Calculated properties

Q: What does HSE06 (relaxed in HSE06) give for an interstitial O2 molecule in amorphous InGaZnO4 (cooled at 3 K/ps) (at a site beside a void where it rests at charge 0 as a triplet O2 molecule, with O bonded to no metal, and O bonded to no metal) (remark: a learned potential made the glass; not checked against measurements, and a related check on crystals missed; one site in one model)?
A: The effective correlation energy U is 0.25 eV.

Task: estimate the TASK result for interstitial H near the interface of amorphous SiO2 on amorphous InGaZnO4 (0.9 Å into the amorphous InGaZnO4 from interface 1, bonded to 1 O at charge +1, bonded to 2 Ga at charge -1) (remark: one site in one model; the same calculation in HSE06 missed its lab check).
Answer: effective correlation energy U (charge 0) -4.06 eV

Q: What does HSE06 give for H interstitial (H_i) near the interface, m-HfO2(001) on a-SiO2 (4.4 Å into the amorphous SiO2 from interface 2, bonded to 1 O at charge +1, bonded to 1 Si at charge -1) (remark: one site in one model; its depth differs with its charge; this method missed its lab check)?
A: The effective correlation energy U (charge 0) is -2.06 eV.

Q: What does r2SCAN give for nitrogen substituting for oxygen in amorphous indium gallium zinc oxide (In:Ga:Zn = 1:1:2) (at an O site originally bonded to Ga at 1.79 Å, Ga at 1.85 Å, Zn at 1.94 Å) (remark: a learned potential made the glass; not checked against measurements, and a related check on crystals missed; a single hole may be bound too weakly; one site in one model)?
A: The effective correlation energy U is -0.21 eV.

Task: estimate the HSE06 result for O-vacancy defect near the interface of an amorphous Al2O3 film on amorphous InGaZn4O7 (1.4 Å into the amorphous InGaZn4O7 from interface 2, at a site bonded to 2 In + 2 Zn) (remark: one site in one model; not converged with the cell's size; a lower structure may be missing; this method missed its lab check).
Answer: effective correlation energy U (charge +1) -0.66 eV

Task: estimate the HSE06 result for interstitial O in non-crystalline In-Ga oxide of metal ratio In:Ga = 1:1 (at a site where it rests at charge 0 as a peroxide ion, with O bonded to Ga at 1.93 Å, Ga at 1.94 Å, and O bonded to Ga at 1.98 Å, In at 2.15 Å) (remark: a learned potential made the glass; not checked against measurements, and a related check on crystals missed; a single hole may be bound too weakly; one site in one model; includes a lasting rearrangement of the glass).
Answer: effective correlation energy U -0.24 eV

Q: What does HSE06 give for interstitial H near the interface of SiO2 on GaN(1-100) (5.7 Å into the GaN from interface 1, bonded to 1 Ga + 1 N at charge +1, bonded to 3 Ga at charge -1) (remark: one site in one model; the H stays a proton, with its electrons on the stack's own atoms; this method missed its lab check)?
A: The effective correlation energy U (charge 0) is -1.17 eV.

Task: estimate the r2SCAN result for an As dangling bond backed by one As atom, one Ga atom and one In atom near the Al2O3 interface with the As-terminated (001) face of In0.5Ga0.5As (0.9 Å into the In0.5Ga0.5As from interface 1, the upper As-terminated (001) face of In0.5Ga0.5As against Al2O3) (remark: one site in one model; a lower electronic state wasn't relaxed; the carrier is trapped on other atoms nearby; the same calculation in HSE06 failed its lab check on Si and SiC).
Answer: effective correlation energy U (charge 0) 0.37 eV

Task: estimate the HSE06 result for interstitial O in non-crystalline In-Zn oxide of metal ratio In:Zn = 5:1 (at a site where it rests at charge 0 as a peroxide ion, with O bonded to In at 2.26 Å, In at 2.33 Å, and O bonded to Zn at 2.06 Å, In at 2.29 Å, In at 2.36 Å) (remark: a learned potential made the glass; not checked against measurements, and a related check on crystals missed; a single hole may be bound too weakly; one site in one model).
Answer: effective correlation energy U -0.70 eV

Q: What does HSE06 give for nitrogen substituting for oxygen in amorphous indium gallium zinc oxide (In:Ga:Zn = 2:1:1) (at an O site originally bonded to In at 2.10 Å, In at 2.17 Å, In at 2.19 Å, In at 2.38 Å) (remark: a learned potential made the glass; not checked against measurements, and a related check on crystals missed; a single hole may be bound too weakly; one site in one model; includes a lasting rearrangement of the glass)?
A: The effective correlation energy U is -0.12 eV.

Task: estimate the DD-PBE0 result for N_O in amorphous In-Ga oxide (In:Ga = 2:1) (at an O site originally bonded to Ga at 1.87 Å, Ga at 1.92 Å, In at 2.24 Å) (remark: a learned potential made the glass; not checked against measurements, and a related check on crystals missed; a single hole may be bound too weakly; one site in one model; may include the glass's own relaxation).
Answer: effective correlation energy U -1.18 eV

Task: estimate the DD-PBE0 result for nitrogen substituting for oxygen in amorphous indium gallium zinc oxide (In:Ga:Zn = 3:1:1) (at an O site originally bonded to Zn at 2.07 Å, In at 2.12 Å, In at 2.16 Å, In at 2.22 Å) (remark: a learned potential made the glass; not checked against measurements, and a related check on crystals missed; a single hole may be bound too weakly; one site in one model).
Answer: effective correlation energy U -0.63 eV

Task: estimate the HISS result for H_i point defect near the interface of a-Al2O3 on a-SiO2 (0.3 Å into the amorphous SiO2 from interface 2, bonded to 1 O at charge +1, bonded to 1 Al at charge -1) (remark: one site in one model; the H stays a proton, with its electrons on the stack's own atoms; the same calculation in HSE06 missed its lab check).
Answer: effective correlation energy U (charge 0) -2.74 eV

Q: What does r2SCAN give for H interstitial near the o-Hf0.5Zr0.5O2(100)/a-SiO2 interface (2.7 Å into the amorphous SiO2 from interface 2, bonded to 1 O at charge +1, bonded to 1 Si + 1 Zr at charge -1) (remark: one site in one model; its depth differs with its charge; the same calculation in HSE06 missed its lab check)?
A: The effective correlation energy U (charge 0) is -4.31 eV.

Task: estimate the HISS result for N_O in amorphous In-Zn oxide (In:Zn = 2:1) (at an O site originally bonded to In at 2.05 Å, In at 2.10 Å, In at 2.20 Å, In at 2.34 Å) (remark: a learned potential made the glass; not checked against measurements, and a related check on crystals missed; a single hole may be bound too weakly; one site in one model).
Answer: effective correlation energy U -0.05 eV

Q: What does DD-PBE0 give for an interstitial O2 molecule in amorphous In-Ga-Zn oxide (In:Ga:Zn = 1:3:2) (at a site beside a void where it rests at charge 0 as a triplet O2 molecule, with O bonded to no metal, and O bonded to no metal) (remark: a learned potential made the glass; not checked against measurements, and a related check on crystals missed; one site in one model)?
A: The effective correlation energy U is -0.06 eV.

Task: estimate the HSE06 (relaxed in HSE06) result for N_O in amorphous In-Zn oxide (In:Zn = 1:3) (mean over sites) (remark: a learned potential made the glass; not checked against measurements, and a related check on crystals missed).
Answer: effective correlation energy U -0.17 eV

Q: What does HSE06 (relaxed in HSE06) give for N_O in amorphous In-Ga oxide (In:Ga = 1:5) (at an O site originally bonded to Ga at 1.87 Å, Ga at 1.91 Å, Ga at 1.92 Å) (remark: a learned potential made the glass; not checked against measurements, and a related check on crystals missed; one site in one model)?
A: The effective correlation energy U is 0.13 eV.

Q: What does HISS give for Si on C's site near the interface of SiO2 on the polar faces of 4H-SiC (3.8 Å into the 4H-SiC from interface 1, the Si face, (0001), of 4H-SiC against SiO2, at a site bonded to 4 Si) (remark: one site in one model; the same calculation in HSE06 missed its lab check)?
A: The effective correlation energy U (charge +1) is 0.58 eV.

Task: estimate the HISS result for (O2)_i in amorphous In–Ga–Zn–O (In:Ga:Zn = 1:3:6) (at a site beside a void where it rests at charge 0 as a triplet O2 molecule, with O bonded to no metal, and O bonded to Zn at 2.43 Å) (remark: a learned potential made the glass; not checked against measurements, and a related check on crystals missed; one site in one model).
Answer: effective correlation energy U 0.16 eV

Q: What does DD-PBE0 give for (O2)_i in amorphous In–Ga–Zn–O (In:Ga:Zn = 2:1:3) (at a site beside a void where it rests at charge 0 as a triplet O2 molecule, with O bonded to no metal, and O bonded to no metal) (remark: a learned potential made the glass; not checked against measurements, and a related check on crystals missed; one site in one model)?
A: The effective correlation energy U is -0.40 eV.

Q: What does HSE06 give for O-vacancy defect near the interface of an amorphous HfO2 film on amorphous In2O3 (6.5 Å into the amorphous In2O3 from interface 2, at a site bonded to 4 In) (remark: one site in one model; not converged with the cell's size; a lower structure may be missing; this method missed its lab check)?
A: The effective correlation energy U (charge +1) is -0.86 eV.

Task: estimate the HSE06 (relaxed in HSE06) result for a single O2 molecule in an interstitial position in amorphous 5:1 Ga-Zn oxide (at a site beside a void where it rests at charge 0 as a triplet O2 molecule, with O bonded to no metal, and O bonded to no metal) (remark: a learned potential made the glass; not checked against measurements, and a related check on crystals missed; one site in one model).
Answer: effective correlation energy U 0.04 eV

Task: estimate the r2SCAN result for nitrogen substituting for oxygen in amorphous indium gallium zinc oxide (In:Ga:Zn = 5:1:6) (at an O site originally bonded to Zn at 2.02 Å, Zn at 2.03 Å, In at 2.17 Å, In at 2.19 Å) (remark: a learned potential made the glass; not checked against measurements, and a related check on crystals missed; a single hole may be bound too weakly; one site in one model; in a larger cell the conduction band may take its electrons).
Answer: effective correlation energy U 0.38 eV

Q: What does HISS give for a near-interface V_Si in the Si(001)/SiO2 system, interface model 3 (2.0 Å into the Si from interface 2, at a site bonded to 4 Si) (remark: one site in one model; the defect moves or rebonds away from this site; includes a wider rearrangement of the stack; not converged with the cell's size; the same calculation in HSE06 missed its lab check)?
A: The effective correlation energy U (charge 0) is 3.19 eV and the effective correlation energy U (charge -1) is 0.05 eV.

Task: estimate the DD-PBE0 result for interstitial O in non-crystalline In-Ga oxide of metal ratio In:Ga = 1:2 (at a site where it rests at charge 0 as a peroxide ion, with O bonded to Ga at 1.95 Å, In at 2.20 Å, and O bonded to Ga at 2.02 Å, In at 2.17 Å) (remark: a learned potential made the glass; not checked against measurements, and a related check on crystals missed; a single hole may be bound too weakly; one site in one model).
Answer: effective correlation energy U -0.67 eV

Q: What does HISS give for a peroxide-type STH defect (q = +2) in a-InGaZnO (In/Ga/Zn = 1/4/1) (on atoms within a few Å of an O site at the top of the valence band, originally bonded to Ga at 1.82 Å, Ga at 1.91 Å, In at 2.10 Å) (remark: a learned potential made the glass; not checked against measurements, and a related check on crystals missed; a single hole may be bound too weakly; one site in one model; includes a lasting rearrangement of the glass)?
A: The effective correlation energy U is -1.40 eV.

Q: What does r2SCAN give for a Ga vacancy near the interface of Al2O3 on GaN(0001) (1.6 Å into the GaN from interface 2, the N face, (000-1), of GaN against Al2O3, at a site bonded to 4 N) (remark: one site in one model; the same calculation in HSE06 missed its lab check)?
A: The effective correlation energy U (charge -1) is 0.58 eV.

Q: What does TASK give for a near-interface interstitial H atom in the pseudomorphic Al0.25Ga0.75N-on-GaN(0001) stack (0.1 Å into the Al0.25Ga0.75N from interface 2, the N face, (000-1), of GaN against Al0.25Ga0.75N, bonded to 1 Ga + 1 N at charge +1, bonded to 1 Al + 2 Ga at charge -1) (remark: one site in one model; the same calculation in HSE06 missed its lab check)?
A: The effective correlation energy U (charge 0) is -1.98 eV.

Task: estimate the r2SCAN result for three-coordinated Ge defect (2 × Ge, 1 × O neighbors) near the interface of Ge(001) with HfO2 (0.3 Å into the Ge from interface 2, the lower (001) face of Ge against HfO2) (remark: one site in one model; the same calculation in HSE06 failed its lab check on Si and SiC).
Answer: effective correlation energy U (charge 0) 0.28 eV

Task: estimate the HSE06 result for V_Si near the interface of Si0.75Ge0.25 grown pseudomorphically on Si(001) (4.8 Å into the Si0.75Ge0.25 from interface 1, at a site bonded to 4 Si) (remark: one site in one model; a nearby site is lower; a lower state of another sort isn't counted; includes a wider rearrangement of the stack; this method missed its lab check).
Answer: effective correlation energy U (charge -1) 0.13 eV

Q: What does TASK give for interstitial oxygen near the interface of SiO2 on Si3N4 (1.9 Å into the amorphous SiO2 from interface 1, bonded to 2 Si at charge +2, bonded to 2 Si at charge -2) (remark: one site in one model; includes a wider rearrangement of the stack; the defect moves or rebonds away from this site; not converged with the cell's size; the same calculation in HSE06 missed its lab check)?
A: The effective correlation energy U (charge +1) is 0.81 eV and the effective correlation energy U (charge 0) is 2.20 eV.